Calculated properties

Calculations on Tl2MnPdCl6 (P4/mbm) with r2SCAN+U yield a total magnetic moment per atom of 0.00 Bohr magnetons per atom.
Calculations on ScAl(OH)6 (Pc) with r2SCAN+rVV10 yield a total magnetic moment per atom of 0.00 Bohr magnetons per atom.
Calculations on MgWMoO4 (Ima2) with r2SCAN+U yield a total magnetic moment per atom of 0.00 Bohr magnetons per atom.
Calculations on Mn2VO4 (C2/c) with r²SCAN (remark: the magnetic order is undecided) yield a total magnetic moment per atom of 0.00 Bohr magnetons per atom.
With r2SCAN+U, we obtain for CrRuF8 (P-1) a total magnetic moment per atom of 0.00 Bohr magnetons per atom.
Calculations on Re3SiAs6 (I4/mmm) with r2SCAN+rVV10 yield a total magnetic moment per atom of 0.00 Bohr magnetons per atom.
Calculations on Ba7NbSi2N9 (P2_1/m) with r²SCAN yield a total magnetic moment per atom of 0.00 Bohr magnetons per atom.
Calculations on GdVB4 (Cmmm) with r²SCAN yield a total magnetic moment per atom of 1.15 Bohr magnetons per atom.
Calculations on FeMoF6 (P2/c) with r2SCAN+U yield a total magnetic moment per atom of 0.00 Bohr magnetons per atom.
With GGA-PBE, we obtain for ZrBr (P3m1) a total magnetic moment per atom of 0.00 Bohr magnetons per atom.
Calculations on NH2Cl (Cmc2_1) with r2SCAN+D4 yield a total magnetic moment per atom of 0.00 Bohr magnetons per atom.
Calculations on Mg3CdS4 (P-43m) with r2SCAN+rVV10 yield a total magnetic moment per atom of 0.00 Bohr magnetons per atom.
With r²SCAN, we obtain for HfTa3O6 (R-3) a total magnetic moment per atom of 0.00 Bohr magnetons per atom.
Calculations on Zr10Sb7 (P-31m) with r²SCAN yield a total magnetic moment per atom of 0.00 Bohr magnetons per atom.
Calculations on Sr5Ca2Al7 (R-3m) with r²SCAN yield a total magnetic moment per atom of 0.00 Bohr magnetons per atom.
Calculations on NaCuMoO4(OH) (Pnma) with r²SCAN yield a total magnetic moment per atom of 0.00 Bohr magnetons per atom.